{"compound": "CuSc2InS4", "space_group": "#10", "method": "r2SCAN+rVV10", "modulus of elasticity in shear [GPa]": 36, "Young's modulus E [GPa]": 91}
{"compound": "FeAsO4·H2O", "space_group": "#15", "method": "r2SCAN+U", "modulus of elasticity in shear [GPa]": 38, "Young's modulus E [GPa]": 96}
{"compound": "ZrAu", "space_group": "P4/nmm", "method": "DFT (LDA)", "modulus of elasticity in shear [GPa]": 66, "Young's modulus E [GPa]": 174}
{"compound": "TiCl2F2", "space_group": "#88", "method": "DFT-r2SCAN", "modulus of elasticity in shear [GPa]": 6, "Young's modulus E [GPa]": 15}
{"compound": "CsAgZrTe2S", "space_group": "P21/m", "method": "r2SCAN+rVV10", "modulus of elasticity in shear [GPa]": 20, "Young's modulus E [GPa]": 49}
{"compound": "ScPt4Al", "space_group": "I4/mmm", "method": "DFT-r2SCAN", "modulus of elasticity in shear [GPa]": 91, "Young's modulus E [GPa]": 238}
{"compound": "Sc3V6C8", "space_group": "#157", "method": "DFT-r2SCAN", "modulus of elasticity in shear [GPa]": 166, "Young's modulus E [GPa]": 398}
{"compound": "ScSiTe3", "space_group": "#148", "method": "r2SCAN+rVV10", "modulus of elasticity in shear [GPa]": 17, "Young's modulus E [GPa]": 43}